Task: estimate the r2SCAN result for monoclinic Sr₄BiO₇ in P2₁, monoclinic.
Answer: Sr root mean square displacement (1D RMSD) at 298 K 0.089 Å, Bi root mean square displacement (1D RMSD) at 298 K 0.065 Å and O root mean square displacement (1D RMSD) at 298 K 0.108 Å

Task: estimate the r2SCAN+U result for YVO3 in Pnma.
Answer: Y root mean square displacement (1D RMSD) at 298 K 0.066 Å, V root mean square displacement (1D RMSD) at 298 K 0.056 Å and O root mean square displacement (1D RMSD) at 298 K 0.072 Å

Q: What does r2SCAN+rVV10 give for trigonal Sc₂Te₃ in P-31c, trigonal?
A: The Sc root mean square displacement (1D RMSD) at 298 K is 0.100 Å and the Te root mean square displacement (1D RMSD) at 298 K is 0.098 Å.

Q: What does r2SCAN give for BiBO3 in P21/c?
A: The Bi root mean square displacement (1D RMSD) at 298 K is 0.086 Å, the B root mean square displacement (1D RMSD) at 298 K is 0.091 Å and the O root mean square displacement (1D RMSD) at 298 K is 0.113 Å.